rev-vdW-DF2//r2SCAN+rVV10 run on amorphous SiO2 with 1.4 free OH per nm², etch step (*O)3Si(OH) + HF(g) → (*O)3SiF + H2O(g) (HF replacing OH), at the Si that starts bonded to O at 1.62, O at 1.64, O at 1.64 and O at 1.66 Å, whose 1.62 Å bond breaks, 1.45 nm² cell (remark: r2SCAN+rVV10 missed its lab check on barriers; one patch of a glass that a learned potential made; one site of one small amorphous model; other bonds change too; the surface is metastable, as it has a lower form) finished: activation energy Ea with respect to the adsorbed reactant state = 0.94 eV, transition state energy ETS referenced to the free reactants = 0.56 eV, activation energy of the reverse reaction starting from the adsorbed products = 1.26 eV
HSE06-D3(BJ)//r2SCAN+rVV10 run on H:Si₀.₅Ge₀.₅(100)-2×1 (two H per dimer, one on each atom), reaction Si-H* + SiH3(NiPr2) → Si-SiH3* + HNiPr2 (ligand exchange on a hydrogen-ended surface), 1.22 nm² simulation cell (remark: not checked against measurements; a higher saddle may lie on the way; one random arrangement of the alloy) finished: energy barrier measured from the adsorbed state = 0.78 eV, relative energy of the transition state (zero = separated reactants) = 0.18 eV, reverse activation energy from an intermediate = 0.69 eV, overall barrier height, largest energy difference between any state and a later, higher one, counting desorption = 0.78 eV
HSE06-D3(BJ)//r2SCAN+rVV10 run on otherwise H-covered Si(001)-2×1, reaction Ge2H6(g) → Ge2H5* + H* (dissociative adsorption) at neighbouring atoms of two dimers in one row (bare Si and bare Si), 2.36 nm² cell (remark: r2SCAN+rVV10 missed its lab check on barriers; the saddle may be that of another motion) finished: energy barrier measured from the adsorbed state = 0.15 eV, relative energy of the transition state (zero = separated reactants) = -0.51 eV, reverse barrier = 2.41 eV, energetic span δE, max(Ej − Ei) with state j after state i = 0.15 eV
RPBE//r2SCAN+rVV10 run on Mo(110) surface, no adsorbates or surface termination groups, reaction Me* + H* → CH4 (ligand's removal by adsorbed hydrogen; following CH4 → Me* + H*), 1.12 nm² simulation cell (remark: not checked against measurements; a higher saddle may lie on the way) finished: activation energy barrier (Ea) = 1.35 eV, reverse reaction barrier relative to the adsorbed product state = 0.88 eV
r2SCAN+rVV10 run on a-HfO₂ slab with 6.7 surface OH per nm², reaction O-[C4H12NSi]* + Ru(EtCp)2 → O-Ru(EtCp)* + [C4H12NSi]EtCp (Ru(EtCp)2 = bis(ethylcyclopentadienyl)ruthenium) at a full inhibitor layer of bis(dimethylamino)dimethylsilane (bound by SiMe2(NMe2)2 + H* → SiC4H12N* + C2H7N; 1.7 per nm²), less one molecule per cell,, 1.19 nm² periodic slab model (remark: not checked against measurements; a higher saddle may lie on the way; an unconfirmed saddle; one patch of a glass that a learned potential made; other bonds change too) finished: reaction barrier from the adsorbed state = 3.86 eV
HSE06-D3(BJ)//r2SCAN+rVV10 run on β-Si3N4(0001) with 6.0 NH2 and 6.0 NH per nm², etch step (*N)ZrF3 + HF(g) → *NH + ZrF4(g) (HF breaking the last Zr-N back bond; once the site has reacted with 2 HF; Zr in place of the reacting Si atom; the site also has a dative bond to *NH2), 1.50 nm² cell (remark: r2SCAN+rVV10 missed its lab check on barriers; a lower adsorbed state, with the proton already passed, may exist) finished: activation energy Ea with respect to the adsorbed reactant state = 1.04 eV
rev-vdW-DF2//r2SCAN+rVV10 run on GaAs (001) (clean, c(4x4) beta reconstruction), reaction H2S(g) → SH* + H* (dissociative adsorption) at the two atoms of one dimer (bare As and bare As), central dimer of the block, 1.28 nm² surface cell (remark: r2SCAN+rVV10 missed its lab check on barriers) finished: energy barrier measured from the adsorbed state = 1.23 eV, relative energy of the transition state (zero = separated reactants) = 1.05 eV, reverse barrier = 0.25 eV, energetic span δE, max(Ej − Ei) with state j after state i = 1.23 eV
HSE06-D3(BJ)//r2SCAN+rVV10 run on a-TiO₂ slab with 4.1 surface OH per nm², reaction O-H* + MoCp2H2 → O-MoH2(C5H5)* + CpH (MoCp2H2 = bis(cyclopentadienyl)dihydridomolybdenum), 1.46 nm² periodic slab model (remark: r2SCAN+rVV10 missed its lab check on barriers; a lower path may exist; one patch of a glass that a learned potential made) finished: reaction barrier from the adsorbed state = 1.56 eV, ΔETS (vs. separated reactants) = -0.03 eV
RPBE//r2SCAN+rVV10 run on bare (110) face of tungsten, reaction Ru(dmbd)(CO)3 → Ru(dmbd)(CO)2* + CO* (Ru(dmbd)(CO)3 = tricarbonyl(2,3-dimethylbutadiene)ruthenium), 1.13 nm² periodic slab model (remark: r2SCAN+rVV10 missed its lab check on barriers) finished: reaction barrier from the adsorbed state = 0.46 eV, ΔETS (vs. separated reactants) = -1.97 eV
rev-vdW-DF2//r2SCAN+rVV10 run on a-Al₂O₃ slab with 7.2 surface OH per nm², reaction [C5H7O2]* + Mo(C6H6)2 → [C5H7O2]Mo(C6H6)* + C6H6 at a full inhibitor layer of acetylacetone (enol) (bound by Hacac + OH* → C5H7O2* + H2O; 3.6 per nm²), less one molecule per cell,, 1.11 nm² periodic slab model (remark: not checked against measurements; a lower path may exist; an unconfirmed saddle; one patch of a glass that a learned potential made; the slab has a lower form) finished: reaction barrier from the adsorbed state = 2.35 eV
rev-vdW-DF2//r2SCAN+rVV10 run on TiN(111), with a full layer of O in the places of the next N, and H on one O in three, carrying the product of O-H* + MoO2Cl2 → O-MoO2Cl* + HCl, reaction MoO2Cl* + H2 → (MoO2Cl·H2)* (with its H-H bond parted), 0.93 nm² cell (remark: not checked against measurements; includes a surface proton's move; other bonds change too) finished: reaction barrier from the adsorbed state = 1.91 eV
HSE06-D3(BJ)//r2SCAN+rVV10 run on 4H-polytype SiC, (0001) surface with bilayer steps, remaining dangling bonds terminated by H, reaction Br* + H* → HBr(g) (recombinative desorption) at an atom of a step's edge and a top atom bonded to it (C-Br and Si-H), 2.62 nm² simulation cell (remark: r2SCAN+rVV10 missed its lab check on barriers; a spin crossing wasn't calculated; a structure isn't fully relaxed; its electronic state is in doubt) finished: activation energy barrier (Ea) = 2.44 eV
rev-vdW-DF2 on r2SCAN+rVV10 geometries run on a-SiN:H with 20 at.% H (Si₄₄N₆₂H₂₆ model), reaction Si-N + H2S → Si-SH + H-N of one molecule with one Si-N bond, at one 1.79 Å bond picked for a low transition state, with the attacked Si bonded to 1 H and 3 N, and the leaving N to 1 H and 2 Si at angles of 119° and 126° to the bond (remark: barely checked against measurements; the glass is a bond-switching model; probably about 0.2 eV too low, to judge by coupled cluster on molecules) finished: energy barrier relative to the most stable pre-reaction complex at the bond = 0.45 eV